Computed values

DD-RSH-CAM predicts that Cr_{Cu} in Cu2BeSiS4 (space group I-42m) has a charge-state transition level (1+/0) referenced to the VBM of 1.51 eV, a charge-state transition level (1+/0) under the CBM of 1.78 eV, a charge-state transition level (0/2-) referenced to the VBM of 3.01 eV and a charge-state transition level (0/2-) under the CBM of 0.28 eV.
HSE06 hybrid DFT predicts that the Mg_{Ga}-Ga_{As} complex in gallium(III) arsenide has a total magnetization for charge state q = +3 of 0 μB, a total magnetization for charge state q = 0 of 1 μB, a total magnetization for charge state q = -1 of 0 μB and a total magnetization for charge state q = -2 of 1 μB.
r2SCAN meta-GGA predicts that the SrRh2O4(011) surface (space group Pmmn) (outermost layer a half-occupied layer of Rh, subsurface 2 O and Sr) has a half the trace of the surface stress tensor (tensile positive) of 1.3 N/m.
r²SCAN with HSE06 band edges gives Cl_{O} in α-strontium orthophosphate (space group R-3m) (on the 6c site with fractional coordinates (0, 0, 0.33)) a charge-state transition level (1+/1-) referenced to the VBM of 4.73 eV and a charge-state transition level (1+/1-) under the CBM of 2.71 eV.
RPA+ on HSE06's orbitals predicts that Sr migration by the vacancy mechanism in SrTiO3 (tetragonal, charge -2) (remark: In 80 sites r2SCAN's value is 4.28 eV, so it may not be converged with the cell's size; r2SCAN's value in the smaller cell, where this and the later corrections are taken, differs from the larger cell's by 0.20 eV; not checked against measurements) has a migration barrier for a second-nearest-neighbor hop of 3.91 Å of 4.22 eV.
r²SCAN with HSE06 band edges predicts that Zr on Y's site in fergusonite YNbO4 (space group C2/c) (in the growth that favours it most) (remark: further charges may be stable) has a defect formation energy with EF halfway between the VBM and CBM of -1.06 eV.
r2SCAN meta-GGA predicts that a substitutionally disordered alloy of Y5Si0.75Ga2.25 (space group P63/mcm) has an alloy formation energy relative to the end members of -11.5 meV atom⁻¹, a symmetric Margules parameter W of -0.164 eV per shared site, a spin magnetisation per atom of 0.02 μB per atom, a crystallographic density Dx of 4.98 g/cc and a relative volume deviation from Vegard's law of -0.5 %.
r²SCAN+rVV10 predicts that the TiSnS3(101) surface (space group Pnma) (outermost layer Sn, subsurface S and S) has a surface formation energy of 0.32 J/m2.